Calculated properties

formula	symmetry	case	method	remark	result
SrAu2Ge2 (1 1 0)	P4/nmm	slab thickness = 4.4 Å	HSE12s	doubtful: it includes the strain energy of another functional's geometry	γ_surf 0.71 J/m2
Ta2Sn3Se10	P-3m1	Li_i (q = 0), 45-site supercell	r2SCAN+D3(BJ)-ATM	-	density of states N(E) averaged over approximately EF ± 0.4 eV 0.341 states/eV per atom